Formula & Symmetry & System & Functional & Remark & Substitutional energy [eV] \\
\hline
Sr3MgP & Pm-3m & Sb_P defect, site fraction 1/8 & DFT (PBEsol) & - & 1.14 \\
LaPtSn & P31m & In_Sn defect, site fraction 1/9 & optB88-vdW & doubtful: it includes the strain energy of another functional's geometry & 0.04 \\
TaGe & P213 & Sn_Ge defect, site fraction 1/16 & r2SCAN meta-GGA & - & 0.99 \\
Fe5Co3Pt8 & Pm & Ru substituting for Fe (site 3 of 5), 1 in 10 & optB88-vdW & doubtful: it includes the strain energy of another functional's geometry & 0.78 \\
PdNi2Ge2 & P1 & Au_Pd defect (12-fold site), site fraction 1/6 & DFT-LDA & doubtful: it includes the strain energy of another functional's geometry & 1.05 \\
ordered RbCuS0.5Te0.5 & Amm2 & N_S defect, site fraction 1/6 & MACE-MPA-0 (machine-learned potential) & - & 3.43 \\
BaH2O7Cl2 & C2/c & Se_Cl defect, site fraction 1/4 & HSE06 hybrid DFT & - & -1.70 \\
LaPd6Si4 & P-6m2 & Ge_Si defect (9-fold site), site fraction 1/12 & DFT (PBEsol) & - & 0.54 \\
LaCu2Sb2 & Cmme & Bi_Sb defect (4-fold site), site fraction 1/12 & BEEF-vdW & doubtful: it includes the strain energy of another functional's geometry & 0.46 \\
LiScTi2O6 & R3 & Hf_Ti defect (6-fold site), site fraction 1/8 & PET-OMat-S (machine-learned potential) & - & -1.37 \\
TiMo3Se8 & Pmm2 & P_Se defect (site 3 of 4), site fraction 1/16 & HSE06 hybrid DFT & doubtful: it includes the strain energy of another functional's geometry & 1.47 \\
B11 TiAu & P4/nmm & Mo_Ti defect, site fraction 1/16 & r2SCAN meta-GGA & - & 1.34 \\
A15 chromium & - & Mn_Cr defect (14-fold site), site fraction 1/32 & PET-OMat-S (machine-learned potential) & - & -0.01 \\
Bi3SbSe3 & P21/m & As_Bi defect (next to 1 Sb and 5 Se), site fraction 1/12 & MACE-MPA-0 (machine-learned potential) & - & 0.59 \\
HfSi2 (hafnium disilicide) & C2/c & Sn_Si defect (next to 4 Hf and 4 Si), site fraction 1/20 & HSE06 hybrid DFT & - & 0.88 \\
CuSbSnS4 & Imma & Pb_Sn defect, site fraction 1/4 & rVV10 & doubtful: it includes the strain energy of another functional's geometry & 0.49 \\
TaW3S7Te & P1 & I substituting for S (site 3 of 7), 1 in 14 & mBEEF & doubtful: it includes the strain energy of another functional's geometry & 0.92 \\
ZrMnPt2 & I4/mmm & Al substituting for Pt, 1 in 16 & MACE-MPA-0 (machine-learned potential) & - & 0.86 \\
Ru2PtGa3 & P4/mmm & Co_Ru defect, site fraction 1/8 & MACE-MPA-0 (machine-learned potential) & - & 0.23 \\
tetragonal strontium titanate & - & Pt_Ti defect, site fraction 1/8 & r²SCAN+rVV10 & - & 8.55 \\
W4Ag & I4/m & Cd_Ag defect, site fraction 1/5 & BEEF-vdW & - & -0.21 \\
TaWGe & P31m & Nb substituting for Ta, 1 in 9 & DFT (PBEsol) & - & -0.16 \\
Cr3Si-type V3Ni & - & Mo_V defect, site fraction 1/24 & r2SCAN meta-GGA & - & 0.36 \\
Sr3Pd7Si2 & C2/m & Bi_Si defect, site fraction 1/6 & HSE06 hybrid DFT & doubtful: it includes the strain energy of another functional's geometry & 1.78 \\